ωB97M-V//ωB97X-D3(BJ) gives the reaction NS(g) → N(g) + S(g) (remark: not checked against measurements) a bond strength (BDE, 0 K) of 4.89 eV.
B2GP-PLYP-D3(BJ)//ωB97X-D3(BJ) gives the unimolecular decomposition of AsCl$_2$(SH)(g) to AsCl(SH)(g) and Cl(g) (remark: not checked against measurements) a bond strength (BDE, 0 K) of 3.09 eV.
PBE0-D3(BJ)//ωB97X-D3(BJ) predicts that the reaction TaCl(g) → Ta(g) + Cl(g) (remark: not checked against measurements; a ground state's spin is unsure; an atom's spin-orbit lowering may be too small) has a bond strength (BDE, 0 K) of 4.33 eV.
B2GP-PLYP-D3(BJ)//ωB97X-D3(BJ) predicts that the unimolecular decomposition of InHBr$_2$(g) to InHBr(g) and Br(g) (remark: not checked against measurements) has a bond strength (BDE, 0 K) of 3.38 eV.
B2GP-PLYP-D3(BJ)//ωB97X-D3(BJ) gives the unimolecular decomposition of SiF$_3$Br(g) to SiF$_2$Br(g) and F(g) (remark: not checked against measurements) a bond strength (BDE, 0 K) of 6.75 eV.
r2SCAN-D4//ωB97X-D3(BJ) gives the gas-phase dissociation SnH3(NH2) → SnH3 + NH2 (remark: not checked against measurements) a bond strength (BDE, 0 K) of 2.91 eV.
PBE0-D3(BJ)//ωB97X-D3(BJ) predicts that the unimolecular decomposition of H$_2$SO$_4$(g) to HOSO$_3$(g) and H(g) (parent molecule: sulfuric acid) (remark: not checked against measurements) has a bond strength (BDE, 0 K) of 4.41 eV.
PBE0-D3(BJ)//ωB97X-D3(BJ) predicts that gas-phase Zn(NH$_2$)$_2$ fragmentation yielding Zn(NH$_2$) and NH$_2$ (remark: not checked against measurements) has a bond strength (BDE, 0 K) of 3.49 eV.
PBE0-D3(BJ)//ωB97X-D3(BJ) predicts that the gas-phase dissociation SnH2Me → SnHMe + H (remark: not checked against measurements) has a bond strength (BDE, 0 K) of 2.00 eV.
r2SCAN-D4//ωB97X-D3(BJ) gives the unimolecular decomposition of TaOCl$_3$(g) to TaCl$_3$(g) and O(g) (remark: not checked against measurements; a ground state's spin is unsure) a bond strength (BDE, 0 K) of 8.26 eV.
ωB97M-V//ωB97X-D3(BJ) gives the gas-phase dissociation SiMe2(tBu) → SiMe(tBu) + CH3 (remark: not checked against measurements) a bond strength (BDE, 0 K) of 2.63 eV.
B2GP-PLYP-D3(BJ)//ωB97X-D3(BJ) gives the gas-phase dissociation MgBr → Mg + Br (remark: not checked against measurements) a bond strength (BDE, 0 K) of 2.67 eV.
ωB97M-V//ωB97X-D3(BJ) predicts that the gas-phase dissociation Bi(OtBu) → Bi + OtBu (remark: not checked against measurements) has a bond strength (BDE, 0 K) of 2.31 eV.
B2GP-PLYP-D3(BJ)//ωB97X-D3(BJ) predicts that the gas-phase dissociation ZrMe4 → ZrMe3 + CH3 (remark: not checked against measurements) has a bond strength (BDE, 0 K) of 3.19 eV.
PBE0-D3(BJ)//ωB97X-D3(BJ) gives the gas-phase dissociation SiCl(OMe) → SiCl + OCH3 (remark: not checked against measurements) a bond strength (BDE, 0 K) of 4.56 eV.
PBE0-D3(BJ)//ωB97X-D3(BJ) predicts that the gas-phase dissociation iPrOH → OiPr + H (parent molecule: isopropanol) (remark: not checked against measurements) has a bond strength (BDE, 0 K) of 4.27 eV.
ωB97M-V//ωB97X-D3(BJ) gives the dissociation of MoBr2(CO)4 into MoBr(CO)4 and Br in the gas phase (remark: not checked against measurements) a bond strength (BDE, 0 K) of 2.65 eV.
CCSD(T)//ωB97X-D3(BJ) gives the gas-phase dissociation GeBr2 → GeBr + Br (remark: not checked against measurements) a bond strength (BDE, 0 K) of 3.36 eV.
r2SCAN-D4//ωB97X-D3(BJ) gives the unimolecular decomposition of Si(CF$_3$)Cl(g) to Si(CF$_3$)(g) and Cl(g) (remark: not checked against measurements) a bond strength (BDE, 0 K) of 4.47 eV.
B2GP-PLYP-D3(BJ)//ωB97X-D3(BJ) gives the gas-phase dissociation SrMe → Sr + CH3 (remark: not checked against measurements) a bond strength (BDE, 0 K) of 1.36 eV.
CCSD(T)//ωB97X-D3(BJ) predicts that gas-phase Ti(SH)$_3$ fragmentation yielding Ti(SH)$_2$ and SH (remark: not checked against measurements) has a bond strength (BDE, 0 K) of 3.51 eV.
CCSD(T)//ωB97X-D3(BJ) predicts that the unimolecular decomposition of FeBr(CO)$_2$(g) to Fe(CO)$_2$(g) and Br(g) (remark: not checked against measurements; a ground state's spin is unsure; spin-contaminated) has a bond strength (BDE, 0 K) of 3.44 eV.
PBE0-D3(BJ)//ωB97X-D3(BJ) predicts that gas-phase SiCl$_2$(NH$_3$) fragmentation yielding SiCl$_2$ and NH$_3$ (remark: not checked against measurements) has a bond strength (BDE, 0 K) of 0.94 eV.
CCSD(T)//ωB97X-D3(BJ) gives the gas-phase dissociation SiF(OEt) → SiF + OEt (remark: not checked against measurements; a structure keeps a stray imaginary mode) a bond strength (BDE, 0 K) of 5.02 eV.